Simulation summary

DFT (PBEsol) run on rs-MgO (16-f.u. supercell, 2 Mg replaced with Be), -2% biaxially strained (111) film, modeled by one quasi-random P1 supercell (remark: not checked against measurements) finished: strain-induced energy change ΔE from the zero-stress state = 16.1 meV per formula unit, ½(σ11 + σ22) in the film plane (positive when tensile) = -7.3 GPa
transition-state theory on rev-vdW-DF2//r2SCAN+rVV10 run on TiN(100) (clean surface), reaction Ru(tmm)(CO)3 → Ru(tmm)(CO)2* + CO* (Ru(tmm)(CO)3 = tricarbonyl(trimethylenemethane)ruthenium) at a full inhibitor layer of benzenethiol (bound by PhSH → C6H5S* + ½ H2; 2.8 per nm²), lateral cell area 1.78 nm², under 10 Pa of gas (remark: not checked against measurements; a higher saddle may lie on the way; from a constrained structure, not a true saddle; its electronic state is in doubt; other bonds change too; with estimated vibrations) finished: base-10 logarithm of the unimolecular rate constant from the adsorbed state in s⁻¹ at 250 °C = 0.3
LDA on r2SCAN+rVV10 geometries run on short-circuited SrRuO3/PbTiO3/SrRuO3 (001) capacitor with a tetragonal P4mm film and SrO-terminated electrodes, 17 cation planes thick, ending in TiO2, cubic perovskite SrRuO3 strained to fit the film, abrupt single-domain model, with Hf in place of all the outermost cations at its top interface (remark: not checked against measurements; sensitive to spin; a band edge is near the Fermi level in r2SCAN+rVV10, so carriers may spill into the film; carriers spilled into the film in r2SCAN+rVV10, so barriers and fields reflect a pinned band edge, not the interface; such voltages were far off in lab checks, mostly with the wrong sign) finished: built-in bias Vbi (TE minus BE electron barrier, D = 0) = -0.22 V
PBEsol ΔSCF on r2SCAN+rVV10 geometries run on HfO2(-111) (monoclinic, hydroxylated, 2.3 terminal OH nm⁻² + 2.3 bridging OH nm⁻²), surface Hf atom (bonded to 6 O, and to Br of the adsorbate; 1.8 Å below the adsorbate-free surface's top heavy atom) beside the adsorbed product of the step O-H* + O-HfBr3* → (O)2HfBr2* + HBr (earlier: HfBr4 binds at O-H and loses Br as HBr), surface concentration Γ = 0.76 nm⁻² (remark: its lab check passed, but had no case like this; the product may have lower forms; less sure for a transition metal in a compound) finished: Hf 4f7/2 binding energy shift relative to the substrate peak = 0.06 eV
binary-encounter-Bethe (BEB) theory on Hartree-Fock orbitals with an ωB97M-V threshold run on gaseous PtF4, name: platinum tetrafluoride (remark: not checked against measurements; Hartree-Fock's electronic state may differ from DFT's) finished: Maxwellian EII rate coefficient at kT_e = 2 eV = 1e-17 m³/s, Maxwellian EII rate coefficient at kT_e = 3 eV = 2e-16 m³/s, Maxwellian EII rate coefficient at kT_e = 5 eV = 2.7e-15 m³/s, Maxwellian EII rate coefficient at kT_e = 10 eV = 2.6e-14 m³/s
ωB97M-V//PBE0-D3(BJ) run on gas-phase reaction Ge(OtBu)4 + NH3 → Ge(NH2)(OtBu)3 + tBuOH (remark: not checked against measurements) finished: molar enthalpy of reaction, Δ_rH_m, at 298 K = 36.2 kJ mol⁻¹, ΔG (298 K, 1 bar) = 20 kJ mol⁻¹, ΔG (500 K, 1 bar) = 6 kJ mol⁻¹, ΔG (700 K, 1 bar) = -9 kJ mol⁻¹
r2SCAN+rVV10 run on monoclinic P21/c phase of Hf0.5Zr0.5O2 with 1.56% uncompensated vacancies on the O sublattice, on a (111) polar-phase template at 0% epitaxial strain, in its own energetically favored orientation, one Hf16Zr16O63 quasirandom configuration (remark: the monoclinic phase is strongly distorted) finished: density ρ = 7.836 g/cm³, effective polar phonon frequency = 290 cm⁻¹
r2SCAN on HSE06 geometries run on beta-N4Si3, complex formed by O at the N position and the O interstitial, charge 0, spin 1/2, on the N site with 3 Si at a mean 1.73 Å, about Cs symmetry, nucleus: Si with 4 N at 1.73 to 1.77 Å, 2.49 Å from the atom with the most spin (remark: the isotropic part lacks core polarization) finished: ²⁹Si Fermi contact term = -2.79 MHz, b(²⁹Si) (A∥ = a + 2b) = -0.60 MHz
DFT (PBEsol) run on Pca21-phase Hf0.5Zr0.5O2 doped with 6.25% Gd and 6.25% Ga (cation-site basis) and containing 3.12% compensating O vacancies (O-site basis), 0 GPa, Hf14Zr14Gd2Ga2O62 quasirandom supercell, single configuration, single domain, 1-axis on the long axis, 3-axis on the polarization vector as defined from cubic fluorite (remark: not checked against measurements) finished: piezoelectric coefficient e33 = -1.38 C m⁻², piezoelectric coefficient e31 = -0.84 C m⁻², piezoelectric coefficient e32 = -1.22 C m⁻², piezoelectric coefficient e15 = -0.01 C m⁻², piezoelectric coefficient e24 = 0.69 C m⁻²
r2SCAN meta-GGA run on SiC (space group P63mc), Si vacancy at the C core of the basal 90° Shockley partial, 4H polytype, Burgers vector 1/3⟨1-100⟩, line along ⟨11-20⟩, glide plane (0001), core structure: glide set, with the double-period reconstruction, one defect per 12.3 Å of line (remark: a neighbour fills the vacancy at the core or in the bulk) finished: lowest-energy site to core center distance (q = 0) = 0.6 Å
B2GP-PLYP-D3(BJ)//ωB97X-D3(BJ) run on O atom loss from gaseous WOCl2 to form WCl2 (remark: not checked against measurements; a ground state's spin is unsure) finished: BDE at 0 K = 7.90 eV
r2SCAN meta-GGA run on amorphous In-Zn oxide (In:Zn = 1:1), Zn atom (bonded to 4 O at 1.95 to 2.07 Å), defect-free, quenched sample 2 (remark: such values missed their lab check; a learned potential made the glass; the sign means little, as η is near 1) finished: zinc-67 quadrupolar coupling C_Q = 17.3 MHz, electric field gradient asymmetry parameter = 0.94
CCSD(T)//ωB97X-D3(BJ) run on gas-phase dissociative ionization e⁻ + SiMe(OMe)3 → Si(OMe)3 + CH3⁺ + 2 e⁻ (remark: not checked against measurements) finished: thermochemical threshold at 0 K = 13.96 eV
LAK + Boltzmann transport with a constant mean free path run on LaRhIn (space group P-62m), r2SCAN structure (remark: the same calculation in r2SCAN missed its lab check) finished: Hall carrier density at 295 K from the absolute value of the average Hall coefficient = 24.1 ×10²² cm⁻³, carrier Hall mobility normalised to a mean free path of 1 nm at 295 K = 0.143 cm²/Vs
ωB97M-V/SMD//B3LYP-D4 run on aqueous Ge-Si oxidation by CH3CO3H (SiGe cluster model: Ge(OH)3-SiH3), 1 M etchant, +3 explicit H2O, multi-step oxidation (remark: this method missed its lab check) finished: electronic complexation energy (reactant complex minus separated reactants) = -43.3 kJ mol⁻¹, electronic energy change from the isolated reactants to the first TS (silicon–oxygen bond formation and 2 hydrogen transfers) = 14.1 kJ mol⁻¹, electronic energy of the first intermediate relative to the separated reactants (with the bond whole) = 5.5 kJ/mol, electronic energy of TS2 (H transfer) relative to the separated reactants = 7.4 kJ mol⁻¹, electronic energy of the second intermediate relative to the separated reactants (with the bond whole) = 3.0 kJ/mol, relative electronic energy of TS3 (Ge-Si scission, separated reactants set to zero) = 9.9 kJ mol⁻¹
ωB97X-D3(BJ) run on transition state of the gas-phase oxidative addition Rh(hfac)(CO)2 + H2 → RhH2(hfac)(CO)2, singlet path; hfac: hexafluoroacetylacetonate finished: magnitude of ν_imag = 185 cm⁻¹, Hirshfeld fragment charge (first reactant) = -0.02 e